We ran r2SCAN+rVV10 on monoclinic (P21/c) Hf0.5Zr0.5O2 (clamped to the polar phase's (111) plane at -2% biaxial strain, in its own lowest orientation, one quasi-random Hf16Zr16O64 cell) (remark: the monoclinic phase is strongly distorted) and found that its effective CN of Hf is 6.4, its average bond length of Hf is 2.113 angstrom, its effective CN of Zr is 6.3, its average bond length of Zr is 2.122 angstrom, its effective CN of O is 3.3 and its average bond length of O is 2.121 angstrom.